Task: estimate the r2SCAN+U result for monoclinic CrBiO₃.
Answer: pressure derivative of the band gap -38.7 meV/GPa, calculated hydrostatic deformation potential of the gap (dE_g/dlnV) 5.36 eV, calculated rate of change of the minimum vertical gap with the natural logarithm of volume 4.52 eV, d ln μ/d ln V of the magnetic moment μ 0.20 and bulk modulus of elasticity 139 GPa

Q: What does r2SCAN+U give for tetragonal VSiO₉P₂ in No. 130?
A: The pressure derivative of the band gap is -52.8 meV/GPa, the calculated hydrostatic deformation potential of the gap (dE_g/dlnV) is 1.83 eV, the calculated rate of change of the minimum vertical gap with the natural logarithm of volume is 1.89 eV, the d ln μ/d ln V of the magnetic moment μ is 0.09 and the bulk modulus of elasticity is 34.7 GPa.

Q: What does r²SCAN give for cubic Ba₂BN₂Cl in No. 214?
A: The pressure derivative of the band gap is 48.1 meV/GPa, the calculated hydrostatic deformation potential of the gap (dE_g/dlnV) is -2.42 eV, the calculated rate of change of the minimum vertical gap with the natural logarithm of volume is -2.51 eV and the bulk modulus of elasticity is 50.3 GPa.

Task: estimate the r²SCAN result for monoclinic BaP₂O₆ in No. 14.
Answer: pressure derivative of the band gap 68.1 meV/GPa, calculated hydrostatic deformation potential of the gap (dE_g/dlnV) -3.90 eV, calculated rate of change of the minimum vertical gap with the natural logarithm of volume -3.90 eV and bulk modulus of elasticity 57.3 GPa

Q: What does r2SCAN+U give for monoclinic CuNiS₂O₈ in No. 14?
A: The pressure derivative of the band gap is -8.3 meV/GPa, the calculated hydrostatic deformation potential of the gap (dE_g/dlnV) is 0.58 eV, the calculated rate of change of the minimum vertical gap with the natural logarithm of volume is 0.32 eV, the d ln μ/d ln V of the magnetic moment μ is 0.01 and the bulk modulus of elasticity is 70.4 GPa.

Q: What does r²SCAN give for tetragonal AgYSe₂ in No. 113?
A: The pressure derivative of the band gap is -11.7 meV/GPa, the calculated hydrostatic deformation potential of the gap (dE_g/dlnV) is 0.68 eV, the calculated rate of change of the minimum vertical gap with the natural logarithm of volume is 0.68 eV and the bulk modulus of elasticity is 58.6 GPa.

Task: estimate the r2SCAN+U result for orthorhombic CrK₃O₄ in No. 42.
Answer: pressure derivative of the band gap -1.1 meV/GPa, calculated hydrostatic deformation potential of the gap (dE_g/dlnV) 0.04 eV, calculated rate of change of the minimum vertical gap with the natural logarithm of volume -0.13 eV, d ln μ/d ln V of the magnetic moment μ 0.07 and bulk modulus of elasticity 34.1 GPa

Task: estimate the r²SCAN result for K2Sm2IrO7 in R-3c (remark: 4f levels left out; 4f moments left out).
Answer: pressure derivative of the band gap -6.3 meV/GPa, calculated hydrostatic deformation potential of the gap (dE_g/dlnV) 0.56 eV, calculated rate of change of the minimum vertical gap with the natural logarithm of volume 0.78 eV, d ln μ/d ln V of the magnetic moment μ 0.12 and bulk modulus of elasticity 88.2 GPa

Q: What does r²SCAN give for NaGeTaO5 in C2/c?
A: The pressure derivative of the band gap is 13.0 meV/GPa, the calculated hydrostatic deformation potential of the gap (dE_g/dlnV) is -1.05 eV and the bulk modulus of elasticity is 80.4 GPa.

Q: What does r2SCAN+rVV10 give for monoclinic In₃AsTeSe₂ in No. 8?
A: The pressure derivative of the band gap is 76.3 meV/GPa, the calculated hydrostatic deformation potential of the gap (dE_g/dlnV) is -2.40 eV and the bulk modulus of elasticity is 31.4 GPa.

Task: estimate the r²SCAN result for Li4FeN2 in P-1.
Answer: pressure derivative of the band gap -35.3 meV/GPa, calculated hydrostatic deformation potential of the gap (dE_g/dlnV) 1.73 eV, calculated rate of change of the minimum vertical gap with the natural logarithm of volume -0.13 eV, d ln μ/d ln V of the magnetic moment μ 0.51 and bulk modulus of elasticity 48.9 GPa

Q: What does r²SCAN give for Mg3BN3 in P4/mmm?
A: The pressure derivative of the band gap is -2.1 meV/GPa, the calculated hydrostatic deformation potential of the gap (dE_g/dlnV) is 0.26 eV, the calculated rate of change of the minimum vertical gap with the natural logarithm of volume is 0.52 eV and the bulk modulus of elasticity is 124 GPa.